First-principles data

amorphous 2:1:3 indium-gallium-zinc oxide, Zn atom (bonded to 5 O; 3.37 Å from the defect) at an O vacancy holding one H (charge +1; as H on metal; the missing O was bonded to 1 In, 1 Ga and 2 Zn; nearest metals Zn at 1.8 Å, Zn at 1.9 Å, In at 2.2 Å, Ga at 2.3 Å and Zn at 3.4 Å) / DFT-r2SCAN (remark: such values missed their lab check; a learned potential made the glass) / quadrupole coupling C_Q of ⁶⁷Zn: -20.2 MHz / field-gradient asymmetry η: 0.88